Computed values

Compound & Space group & System & Functional & Remark & Result \\
\hline
Lu2Cu2Sn & P4/mbm & (201) surface & the study of adsorption in HSE06+D4 (starting from r²SCAN's structures) & - & hydrogen adsorption energy E$_{ads}$ at the HSE06-D4 level -0.92 eV; nitrogen adsorption energy E$_{ads}$ at the HSE06-D4 level -1.58 eV; hydrogen adsorption energy minus nitrogen adsorption energy using HSE06 with the D4 dispersion correction 0.65 eV \\
monoclinic copper germanium sulfide & Cc, monoclinic & (0 1 0) slab & the study of adsorption in HSE06+D4 (starting from r²SCAN's structures) & at this coverage & hydrogen adsorption energy E$_{ads}$ at the HSE06-D4 level 0.27 eV \\